crystal  case  theory  remark  removal energy (at the easiest site found, with any ligands taken from the surface) [eV]
initially bare Si(111), with adatoms and rest atoms (2×2), after adsorbing 11.7 H per nm²  removal of one surface atom as SiH2(g), 1.53 nm² cell  HSE06//r2SCAN+rVV10  not checked against measurements; a rebuilt layer, which a real surface needn't reach; an upper bound  2.73